Computed values

Task: estimate the WC result for the (001) surface of PdHg (space group P213) (10.4 Å film).
Answer: work function 4.2 eV

Task: estimate the r²SCAN+SOC result for the (010) facet of Ta5W (space group Cmmm, #65) (6.9 Å thick layer).
Answer: surface energy 2.7 J/m2

Task: estimate the PBEsol result for ScHf2Zr3N6 (space group C2/m, #12).
Answer: lowest optical phonon at the zone centre (negative if imaginary) 119.4 cm⁻¹

Q: What does PBEsol+DMFT give for CrGeO4 (space group I41md, #109)?
A: The largest lasting moment of a d shell in the paramagnet is 1.992 μB and the largest instantaneous moment of a d shell is 2.357 μB.